DFT results

At the PBEsol level, WRu [No. 187] shows a DOS near EF (about ±0.4 eV) of 0.851 states/eV per atom.
According to BLYP, a neutral O vacancy (next to 2 Hf and 1 V) in HfVO4 [Cmmm] (24-atom cell) has a DOS near EF (about ±0.4 eV) of 0.460 states/eV per atom, a spin polarization P close to the Fermi level of 99.64 %, a cell spin magnetic moment of 6 μ_B and a largest atomic spin magnetic moment of 1.628 μ_B.
According to PBEsol, ordered Hf0.25Zr0.25Ti0.5Si [No. 2] has a DOS near EF (about ±0.4 eV) of 0.359 states/eV per atom.
At the r²SCAN level, PtSeTe [No. 8] shows a DOS near EF (about ±0.4 eV) of 0.324 states/eV per atom.
According to r²SCAN, a neutral Pt vacancy in PtCu4 [R-3m] (35-atom cell) has a DOS near EF (about ±0.4 eV) of 0.334 states/eV per atom.
According to PBE+D3(BJ), the Sc_Ti defect in Hf2TiSe6 [No. 164] (sublattice concentration 1/4) has a DOS near EF (about ±0.4 eV) of 0.164 states/eV per atom.
According to rev-vdW-DF2, the Li_Cu defect in CuSn3O4 [No. 99] (sublattice concentration 1/4) has a DOS near EF (about ±0.4 eV) of 0.195 states/eV per atom.
According to PBEsol+U, Sr2TiNbO6 [No. 123] has a DOS near EF (about ±0.4 eV) of 0.222 states/eV per atom.
At the rev-vdW-DF2 level, WMo2ReSe8 [No. 25] shows a DOS near EF (about ±0.4 eV) of 0.226 states/eV per atom.
According to PBEsol, the neutral V_Ag defect (6-fold site) in SrAg4AsSb [No. 160] (cell size N_atoms = 28) has a DOS near EF (about ±0.4 eV) of 0.176 states/eV per atom.
According to r²SCAN, the neutral V_Ag defect in AgHf2Sb3 [No. 115] (cell size N_atoms = 24) (remark: doubtful: the average over energy may be far from the value at the Fermi level itself, and can even change the other way) has a DOS near EF (about ±0.4 eV) of 0.441 states/eV per atom.
According to PBEsol, the P_As defect (next to 4 Cu and 5 Mn) in Mn3CuAs2 [No. 99] (12.5% P doping) has a DOS near EF (about ±0.4 eV) of 0.627 states/eV per atom, a spin polarization P close to the Fermi level of -28.95 %, a cell spin magnetic moment of 26.26 μ_B and a largest atomic spin magnetic moment of 3.135 μ_B.
At the PBE level, a neutral C interstitial in Nb2MoN3 [Cmcm] (36-atom cell) shows a DOS near EF (about ±0.4 eV) of 0.318 states/eV per atom.
At the TPSS level, the neutral Co_i defect in CoNiSi4 [No. 166] (cell size N_atoms = 24) shows a DOS near EF (about ±0.4 eV) of 0.212 states/eV per atom.
According to PBEsol, ordered Hf0.25Ti0.75N [No. 65] has a DOS near EF (about ±0.4 eV) of 0.399 states/eV per atom.
According to PBE, the O_H defect in Li4RhH4 [No. 87] (sublattice concentration 1/16) has a DOS near EF (about ±0.4 eV) of 0.134 states/eV per atom.
According to vdW-DF-cx, pyrite-type silicon diphosphide [No. 205] has a DOS near EF (about ±0.4 eV) of 0.130 states/eV per atom.
According to r2SCAN+D4, the Si_Ga defect (site 3 of 4) in ordered GaAs0.25Sb0.75 [No. 160] (25% Si doping) has a DOS near EF (about ±0.4 eV) of 0.230 states/eV per atom.
According to PBEsol, the Co_Fe defect in Ca2MnFeSi2 [No. 115] (sublattice concentration 1/4) has a DOS near EF (about ±0.4 eV) of 0.705 states/eV per atom, a spin polarization P close to the Fermi level of -18.68 %, a cell spin magnetic moment of 10.37 μ_B and a largest atomic spin magnetic moment of 2.063 μ_B.
According to r²SCAN, the Li_Pd defect (site 3 of 3) in Pd4Ni2Ge3 [No. 38] (25% Li doping) has a DOS near EF (about ±0.4 eV) of 0.229 states/eV per atom.
According to PBE, the N_O defect (site 3 of 4) in Re2MoO9 [No. 65] (sublattice concentration 1/18) has a DOS near EF (about ±0.4 eV) of 0.245 states/eV per atom.
According to PBE, the Se_Te defect (site 3 of 4) in ordered W0.5Mo0.5Te2 [No. 11] (sublattice concentration 1/16) has a DOS near EF (about ±0.4 eV) of 0.327 states/eV per atom.
As measured, Na (Im-3m) has a plasma energy of 5.91 eV (from optical plasma edge, core polarisation neglected). As measured, Na (bcc, Im-3m) has a plasma energy of 5.71 eV (optical). At the PBEsol level, Na [P63/mmc] shows a DOS near EF (about ±0.4 eV) of 0.474 states/eV per atom, a Drude ħω_p (rms average over x, y and z) of 6.047 eV, a Drude plasma frequency for light polarized in the basal plane of 6.044 eV, a Drude ħω_p (c-axis component) of 6.052 eV, a bulk resistivity × MFP, directional mean of 13.91 10⁻¹⁶ Ω m² and a bulk resistivity × MFP, basal plane of 13.92 10⁻¹⁶ Ω m².
According to r²SCAN, the F_O defect in a sheet of stannous oxide (25% F doping) has a DOS near EF (about ±0.4 eV) of 0.372 states/eV per atom.
According to LDA, the Br_Te defect in 1T-rhodium ditelluride (sublattice concentration 1/18) has a DOS near EF (about ±0.4 eV) of 0.485 states/eV per atom.
At the LAK level, the N_O defect (site 2 of 3) in NbTi3O8 [No. 65] (6.25% N doping) shows a DOS near EF (about ±0.4 eV) of 0.411 states/eV per atom.
According to GFN1-xTB (tight binding), a neutral Si-on-Mo antisite in MoSi3C4 [P3m1] (32-atom cell) (remark: doubtful: the average over energy may be far from the value at the Fermi level itself, and can even change the other way) has a DOS near EF (about ±0.4 eV) of 0.216 states/eV per atom.
According to PBE, LaIn3 [No. 221] has a DOS near EF (about ±0.4 eV) of 0.454 states/eV per atom.
At the LDA level, the I_S defect in MoVS2Se2 [No. 187] (sublattice concentration 1/8) (remark: doubtful) shows a DOS near EF (about ±0.4 eV) of 0.362 states/eV per atom.
According to PBE, PdNiGeSi [No. 25] has a DOS near EF (about ±0.4 eV) of 0.311 states/eV per atom.
At the PBEsol level, dinickel silicide [No. 69] shows a DOS near EF (about ±0.4 eV) of 0.474 states/eV per atom.
At the PBEsol level, the neutral Te_Pt defect in moncheite (platinum ditelluride) (cell size N_atoms = 27) shows a DOS near EF (about ±0.4 eV) of 0.430 states/eV per atom.